MoP (space group P-6m2), Ag migration by the vacancy mechanism, on Mo's site, paired with a vacancy of Mo, rich limits set by the pure elements or spontaneous vacancies, ignoring other compounds by DFT (r2SCAN) (remark: this method missed its lab check; a structure wasn't relaxed in its final electronic state; diffusion in real samples may be far faster) → activation energy for diffusion including vacancy formation in the molybdenum-rich limit 5.93 eV, activation energy for diffusion including vacancy formation in the phosphorus-rich limit 4.51 eV
cubic ZrC (space group Fm-3m), vacancy-assisted Au migration, on Zr's site, paired with a vacancy of Zr, rich limits set by the pure elements or spontaneous vacancies, ignoring other compounds by optB86b-vdW on r²SCAN geometries (remark: the same calculation in r2SCAN missed its lab check; an upper bound; a lower path may be missing; diffusion in real samples may be far faster) → activation energy for diffusion including vacancy formation in the zirconium-rich limit 9.71 eV, activation energy for diffusion including vacancy formation in the carbon-rich limit 8.52 eV
tetragonal WSi2 (space group I4/mmm), vacancy-assisted Ga migration, on Si's site, paired with a vacancy of Si, rich limits set by the pure elements or spontaneous vacancies, ignoring other compounds by RPBE on r²SCAN geometries (remark: the same calculation in r2SCAN missed its lab check; may not be converged with the cell's size; diffusion in real samples may be far faster) → activation energy for diffusion including vacancy formation in the tungsten-rich limit 2.12 eV, activation energy for diffusion including vacancy formation in the silicon-rich limit 2.57 eV
Mo3Si (space group Pm-3n), Sb migration by the vacancy mechanism, on Mo's site, paired with a vacancy of Mo, rich limits set by the pure elements or spontaneous vacancies, ignoring other compounds by PBEsol on r²SCAN geometries (remark: the same calculation in r2SCAN missed its lab check; an upper bound; diffusion in real samples may be far faster) → activation energy for diffusion including vacancy formation in the molybdenum-rich limit 3.77 eV, activation energy for diffusion including vacancy formation in the silicon-rich limit 3.27 eV
trigonal Ta2N (space group P-31m), vacancy-assisted Bi migration, on Ta's site, paired with a vacancy of Ta, rich limits set by the pure elements or spontaneous vacancies, ignoring other compounds by DFT (r2SCAN) (remark: this method missed its lab check; diffusion in real samples may be far faster) → activation energy for diffusion including vacancy formation in the tantalum-rich limit 5.32 eV, activation energy for diffusion including vacancy formation in the nitrogen-rich limit 3.78 eV
OsAl (space group Pm-3m), Zn migration by the vacancy mechanism, on Os's site, paired with a vacancy of Os, rich limits set by the pure elements or spontaneous vacancies, ignoring other compounds by optB86b-vdW on r²SCAN geometries (remark: the same calculation in r2SCAN missed its lab check; an upper bound; diffusion in real samples may be far faster) → activation energy for diffusion including vacancy formation in the osmium-rich limit 4.06 eV, activation energy for diffusion including vacancy formation in the aluminum-rich limit 3.32 eV
cubic RuTi (space group Pm-3m), vacancy-assisted Si migration, on Ru's site, paired with a vacancy of Ru, rich limits set by the pure elements or spontaneous vacancies, ignoring other compounds by DFT (r2SCAN) (remark: this method missed its lab check; a structure wasn't relaxed in its final electronic state; an upper bound; diffusion in real samples may be far faster) → activation energy for diffusion including vacancy formation in the ruthenium-rich limit 6.71 eV, activation energy for diffusion including vacancy formation in the titanium-rich limit 5.01 eV
cubic Ir (space group Fm-3m), vacancy-assisted K migration, on Ir's site, paired with a vacancy of Ir by optB86b-vdW on r²SCAN geometries (remark: the same calculation in r2SCAN missed its lab check on differences between solutes) → diffusion activation energy at the equilibrium vacancy concentration 3.53 eV, E_a for diffusion at constant c_v 1.78 eV
cubic PtAl2 (space group Fm-3m), vacancy-assisted Ca migration, on Al's site, paired with a vacancy of Al, rich limits set by the pure elements or spontaneous vacancies, ignoring other compounds by PBEsol on r²SCAN geometries (remark: the same calculation in r2SCAN missed its lab check; diffusion in real samples may be far faster) → activation energy for diffusion including vacancy formation in the platinum-rich limit 1.54 eV, activation energy for diffusion including vacancy formation in the aluminum-rich limit 2.84 eV
orthorhombic ZrSi2 (space group Cmcm), vacancy-assisted vanadium migration, on Zr's site, paired with a vacancy of Zr, axes c < a < b, rich limits set by the pure elements or spontaneous vacancies, ignoring other compounds by RPBE on r²SCAN geometries (remark: the same calculation in r2SCAN missed its lab check; an upper bound; diffusion in real samples may be far faster) → activation energy for diffusion including vacancy formation in the zirconium-rich limit 7.07 eV, activation energy for diffusion including vacancy formation in the silicon-rich limit 5.41 eV
RhAl (space group Pm-3m), Ta migration by the vacancy mechanism, on Rh's site, paired with a vacancy of Rh, rich limits set by the pure elements or spontaneous vacancies, ignoring other compounds by RPBE on r²SCAN geometries (remark: the same calculation in r2SCAN missed its lab check; an upper bound; diffusion in real samples may be far faster) → activation energy for diffusion including vacancy formation in the rhodium-rich limit 4.70 eV, activation energy for diffusion including vacancy formation in the aluminum-rich limit 3.11 eV
cubic Ni3Si (space group Pm-3m), vacancy-assisted Bi migration, starting from Bi on Ni's site and a vacancy of Ni, whose lowest pair has Bi moved to Si's site, rich limits set by the pure elements or spontaneous vacancies, ignoring other compounds by DFT (r2SCAN) (remark: this method missed its lab check; an upper bound; diffusion in real samples may be far faster) → activation energy for diffusion including vacancy formation in the nickel-rich limit 2.15 eV, activation energy for diffusion including vacancy formation in the silicon-rich limit 1.57 eV
AuAl2 (space group Fm-3m), Na migration by the vacancy mechanism, on Al's site, paired with a vacancy of Al, rich limits set by the pure elements or spontaneous vacancies, ignoring other compounds by DFT (r2SCAN) (remark: this method missed its lab check; diffusion in real samples may be far faster) → activation energy for diffusion including vacancy formation in the gold-rich limit 1.99 eV, activation energy for diffusion including vacancy formation in the aluminum-rich limit 2.72 eV
ZrB2 (space group P6/mmm), Na migration by the vacancy mechanism, on Zr's site, paired with a vacancy of Zr, rich limits set by the pure elements or spontaneous vacancies, ignoring other compounds by optB86b-vdW on r²SCAN geometries (remark: the same calculation in r2SCAN missed its lab check; may not be converged with the cell's size; a lower, disordered structure isn't counted; diffusion in real samples may be far faster) → activation energy for diffusion including vacancy formation in the zirconium-rich limit 10.74 eV, activation energy for diffusion including vacancy formation in the boron-rich limit 7.58 eV
W2C (space group P-31m), Mn migration by the vacancy mechanism, on W's site, paired with a vacancy of W, rich limits set by the pure elements or spontaneous vacancies, ignoring other compounds by optB86b-vdW on r²SCAN geometries (remark: the same calculation in r2SCAN missed its lab check; a lower path may be missing; diffusion in real samples may be far faster) → activation energy for diffusion including vacancy formation in the tungsten-rich limit 4.13 eV, activation energy for diffusion including vacancy formation in the carbon-rich limit 4.05 eV